DFT results

Li2NiMnO4 (space group P1) by DFT (PBE) → total magnetic moment per atom 0.38 Bohr magnetons per atom
AgNbF6 (space group R-3) by r2SCAN+U → total magnetic moment per atom 0.00 Bohr magnetons per atom
KAgAu2Se2 (space group C2/m) by hybrid DFT (HSE06) → total magnetic moment per atom 0.00 Bohr magnetons per atom
maricite-type AgMnVO4 by r2SCAN+U → total magnetic moment per atom 0.00 Bohr magnetons per atom
Cu2ZnB2S5 (space group P1) by hybrid DFT (HSE06) → total magnetic moment per atom 0.00 Bohr magnetons per atom
Lu3YO6 (space group R3) by hybrid DFT (HSE06) → total magnetic moment per atom 0.00 Bohr magnetons per atom
orthorhombic perovskite lanthanum chromium oxide by DFT (PBE) → total magnetic moment per atom 0.00 Bohr magnetons per atom
Si2B15O13S9 (space group P-1) by r2SCAN+rVV10 → total magnetic moment per atom 0.00 Bohr magnetons per atom
PbV2O6 (lead metavanadate) (space group C2/m) by r2SCAN+rVV10 → total magnetic moment per atom 0.00 Bohr magnetons per atom
Cr2V3Se6 (space group R-3) by DFT (r2SCAN) → total magnetic moment per atom 0.00 Bohr magnetons per atom
LiCu3O4 (space group P-1) by DFT (r2SCAN) → total magnetic moment per atom 0.00 Bohr magnetons per atom
KBiGeS4 (space group P2_1/c) by r2SCAN+rVV10 → total magnetic moment per atom 0.00 Bohr magnetons per atom